First-principles data

formula  space group  case  method  work function φ [eV]
tetragonal Sc$_{2}$TiRh$_{3}$  P4/mmm, no. 123  (101) face, 11.9 Å slab  r2SCAN-L  3.5
ZrMoN2  P31m  (10-10) surface, 10.6 Å film  r2SCAN  3.4
VCr  Fd-3m  (111) surface, 13.3 Å film  r2SCAN  4.1
ruthenium diboride (RuB$_{2}$)  -  slab cut parallel to the (100) plane, ca. 10 Å thick, outermost ruthenium exchanged for iridium  TASK  5.0